{"compound": "monoclinic BaCa₃Zn₄Ge₄", "space_group": "C2/m, #12", "method": "hybrid DFT (HSE06)", "mean density of states in a window of roughly ±0.4 eV centred on EF [states/eV per atom]": 0.141}
{"compound": "tetragonal Ag₂NiAl₃", "space_group": "P4/mmm, #123", "system": "on the lattice of Rh2NiAl3", "method": "DFT-PBEsol", "phonon-limited in-plane resistivity ρab at 300 K [μΩ-cm]": 5.321, "phonon-induced electrical resistivity in the c direction at 300 K [μΩ-cm]": 5.871, "e-ph coupling constant": 0.214, "electronic MFP λe (T = 300 K) [nm]": 28.61}
{"compound": "Ca2Cu2In", "space_group": "Immm", "method": "PET-MAD-S 1.6 (machine-learned potential)", "atomic volume [Å3/atom]": 22.2}
{"compound": "cubic TiTaNbIr", "space_group": "F4̄3m, #216", "method": "r2SCAN+SOC", "atomic volume [Å3/atom]": 16.2}
{"compound": "cubic TiPdSi", "space_group": "F4̄3m, #216", "method": "RPA@r2SCAN", "E_form [eV per atom]": -0.64}
{"compound": "cubic Au₂In", "space_group": "Fd3̄m, #227", "method": "DFT (r2SCAN)", "calculated density [g/cm³]": 13.85, "mean NN distance [Å]": 2.944, "a-axis lattice constant [Å]": 7.873, "mean distance d_avg of the 6 nearest atoms from the Au site [Å]": 2.783}
{"compound": "orthorhombic Pd₆CuAu₂Zn₃", "space_group": "Cmmm, #65", "system": "at 20 GPa", "method": "hybrid DFT (HSE06)", "mean density of states in a window of roughly ±0.4 eV centred on EF [states/eV per atom]": 0.183}
{"compound": "tetragonal WCo₃Al₂", "space_group": "P4/mmm, #123", "system": "+0.75% biaxial strain in the (001) plane", "method": "MS-PBEl", "mean density of states in a window of roughly ±0.2 eV centred on EF [states/eV per atom]": 0.403, "ΔE vs. the undeformed cell [meV per atom]": 1.761, "mean in-plane normal stress in the tension-positive convention [GPa]": 3.206}
{"compound": "tetragonal ZrNbGa", "space_group": "I4/mmm, #139", "method": "DFT-PBEsol", "mean density of states in a window of roughly ±0.4 eV centred on EF [states/eV per atom]": 0.767}
{"compound": "rhombohedral LiLuC₂O₆", "space_group": "R3̄, #148", "system": "+1.6% uniaxial strain along [0001]", "method": "DFT (r2SCAN)", "average Poisson strain [%]": -0.235}
{"compound": "tetragonal ordered Ga₀.₈Al₀.₂P", "space_group": "I4̄m2, #119", "method": "DD-r2SCANH", "theoretical energy gap [eV]": 2.39}
{"compound": "cubic Ca₆HfO₈", "space_group": "Fm3̄m, #225", "method": "RS-DDH", "theoretical direct band gap [eV]": 6.979}